Within LAK on r²SCAN geometries, an In atom (bonded to 6 O; 4.00 Å from the defect) at an O vacancy (charge 0; the missing O was bonded to 3 In and 1 Ga; nearest metals In at 2.1 Å, In at 2.1 Å, Ga at 2.2 Å, In at 2.4 Å and In at 2.6 Å) in amorphous In-Ga-Zn oxide (In:Ga:Zn = 3:1:1) (remark: such values missed their lab check, which had only other elements; a learned potential made the glass; it may ionize in a larger cell) is found to have a quadrupole coupling C_Q of ¹¹⁵In of 254 MHz. Within DFT-r2SCAN, InAs (F-43m) with Ge on 1.56% of the In sites (2.8×10²⁰ cm⁻³) (periodic array of neutral dopants, at the undoped r2SCAN+rVV10 lattice) (remark: not checked against measurements) is found to have a change from spin-orbit coupling in the Fermi level's depth in the band (undoped host with as many electrons in rigid bands) of -0.001 eV. The reaction N-H* + HfCp(NMe2)3 → N-Hf(C5H5)(NMe2)2* + HNMe2 (HfCp(NMe2)3 = (cyclopentadienyl)tris(dimethylamido)hafnium) on NH2/OH/NH-terminated amorphous Si2N2O (1.7, 3.4 and 3.4 groups/nm², respectively) (1.18 nm² cell) was studied in rev-vdW-DF2//r²SCAN+rVV10 (remark: r2SCAN+rVV10 missed its lab check on barriers; a lower path may exist; its edge-sharing tetrahedra may be unusually reactive; one patch of a glass that a learned potential made; the slab has a lower form), where its activation barrier (from the adsorbed state) equals 0.65 eV and its transition-state energy (relative to the separated reactants) equals -0.22 eV. C-for-S substitution in a freestanding monolayer of GaS was studied in DFT-HSE06 (remark: such sites, shapes and spins missed their lab check), where its net spin moment (charge 0) equals 0.0 μB, its distance from the C atom to its nearest neighbour, Ga (charge 0) equals 1.90 Å, its Bader charge of the C atom (charge 0) equals -1.51 e, its net spin moment (charge -1) equals 1 μB, its distance from the C atom to its nearest neighbour, Ga (charge -1) equals 1.95 Å and its Bader charge of the C atom (charge -1) equals -1.25 e. Within r²SCAN+rVV10, w-InN with a 180° domain wall on (10-10) (the zigzag inversion boundary IDB*, at -4% biaxial strain across the polar axis) (remark: one structure has almost no gap) is found to have a mean bond length of In (inside a domain) of 2.125 Å, a mean bond length of In (at the wall) of 2.115 Å and a mean bond length of In (at the moving wall's transition state) of 2.099 Å. Within r²SCAN+rVV10//rev-vdW-DF2, the surface reaction Ta(NH3)Cl4* → TaCl4* + NH3* on the N termination of ε-phase TaN(10-11) (remark: this method puts whole depositions too far uphill) is found to have a reaction energy (each species adsorbed separately) of -0.95 eV. Within B2GP-PLYP-D3(BJ)//ωB97X-D3(BJ), the gas-phase dissociative electron attachment e⁻ + AlCl(NEtMe) → AlCl + NEtMe⁻ (remark: not checked against measurements) is found to have a thermochemical threshold energy at 0 K of 1.35 eV. the gas-phase reaction Mg(OEt)2 + NH3 → Mg(NH2)(OEt) + EtOH was studied in PBE0-D3(BJ) (remark: not checked against measurements; the saddle lies below the separated products; the reactants first form a complex; the barrier from the reactants' complex may be much higher), where its activation enthalpy at 298 K (one step, from separated reactants) equals -44.4 kJ/mol and its activation entropy at 298 K and 1 bar (one step, from separated reactants) equals -149 J/(mol K).